DFT results

compound	symmetry	theory	result
tetragonal Ga$_{4}$RuNi$_{3}$	P4/mmm	r²SCAN	Ni 3d PDOS per atom integrated over occupied states 8.9; occupied Ni 3d band centre relative to E$_{F}$ -2.25 eV; Ru 4d PDOS per atom integrated over occupied states 7.6; occupied Ru 4d band centre relative to E$_{F}$ -2.40 eV; Ga 4s PDOS per atom integrated over occupied states 1.0; occupied Ga 4s band centre relative to E$_{F}$ -7.87 eV
rhombohedral Al$_{7}$Ag$_{2}$Ba$_{3}$	R$\bar{3}$m	r²SCAN	formation energy per atom -0.24 eV atom⁻¹
triclinic GaZn$_{3}$AgS$_{5}$	P1	r²SCAN	DOS effective mass m$_{d}$* of the conduction band 0.20 m₀; effective density of states in the conduction band at room temperature 2.2e+18 cm^-3; energy distance from the lowest conduction band to the next 0.89 eV; effective hole mass 1.7 m₀; m$_{dh}$* 2.1 m₀; effective density of states in the valence band at room temperature 7.7e+19 cm^-3
monoclinic ZrCe$_{2}$Ca$_{3}$N$_{6}$	C2/m	r²SCAN	hole mass along the b-axis 1.1 m₀; m$_{h}$* (∥ a) 1.1 m₀; hole effective mass m$_{h}$* normal to the (001) plane 2.7 m₀